Computed values

| compound | space group | theory | density [g/cm³] | formation energy ΔE_cp relative to the most competing phases [meV atom⁻¹] | E_coh per atom [eV per atom] |
|---|---|---|---|---|---|
| SrCuRhS3 | P-31m | r²SCAN | 4.93 | 105 | 4.39 |